According to r2SCAN, W$_2$CuYO$_8$ (space group P-1) has a shortest W–O bond length of 1.77 Å, a shortest Cu–O bond length of 1.83 Å and a shortest Y–O bond length of 2.27 Å.